W Σ13(510) GB with interstitial Si at site 1 and substitutional Si at the small-volume site by r2SCAN (on a learned potential's structure) -> area-specific resistance (ASR) 2.073 fΩ m²
substitutional P on Ge site 7 (4 Ti and 1 Ge neighbors) in the film of the amorphous Ti₀.₅₀Ge₀.₅₀/Ge contact (sample 2) by PET-MAD (a learned potential, unrelaxed) -> bulk-to-site segregation energy -1.21 eV
oxygen adlayer on a Cu(111) slab strained by +6% by HSE06 -> O chemisorption energy at 1/4 ML -1.27 eV, differential O adsorption energy from 1/4 to 1/2 ML -0.32 eV, adsorption energy E_ads of the O added between 1/2 and 1 ML 1.25 eV, work function change at 1/4 ML 0.93 eV
C for Si in plane 2 (site 3, with 1 Ti and 4 Si as neighbours) at a contact of amorphous Ti0.62Si0.38 on Si, sample 1 by a tunnelling model on r2SCAN (unrelaxed) -> log10(contact resistivity in ohm-cm²) -9.21